First-principles data

formula & symmetry & system & functional & remark & result \\
\hline
InSbSe3 & - & Pb substituting for In in a sheet, 1 in 4 & TPSS & doubtful: it includes the strain energy of another functional's geometry & substitution energy 0.7 eV \\
In3GaPSb3 & R3m & (11-20) surface, 11.1 Å film & PBEsol & - & surface energy 0.4 J/m2 \\
Cu2NiPd(11-20) surface & R-3m & d_slab = 5.2 Å & AM05 & - & density of states within about 0.2 eV of the Fermi level 1.061 states/eV per atom; spin polarisation near the Fermi level -61.52 %; largest spin moment on one atom 0.577 μB \\
GaCuHfSc & F-43m & neutral scandium on the copper site, 32-atom supercell, referenced to the pure elements & r²SCAN+D3(BJ)-ATM & doubtful: it includes the strain energy of another functional's geometry & formation energy 0.6 eV \\